First-principles data

r²SCAN gives ThRuC2 (P41) a formation enthalpy of -0.3 eV per atom. r²SCAN predicts that Ta2AlC MAX phase (P63/mmc) has a formation enthalpy of -0.6 eV per atom. HSE06 gives monoclinic FGaH2O2 (P21/c) a formation enthalpy of -1.7 eV per atom. r²SCAN predicts that orthorhombic AsIrPd2Te2 (Pnma) has a formation enthalpy of -0.3 eV per atom. r²SCAN+rVV10 gives tetragonal AlCsS4 (P4/ncc) a formation enthalpy of -0.9 eV per atom. r²SCAN+rVV10 predicts that orthorhombic ClGaHgS2 (Pmn21) has a formation enthalpy of -0.7 eV per atom. r²SCAN gives monoclinic ordered ZnTe0.8Se0.2 (C2) a formation enthalpy of -0.6 eV per atom. r²SCAN gives tetragonal Fe2Sb (P4/nmm) a formation enthalpy of 0.0 eV per atom.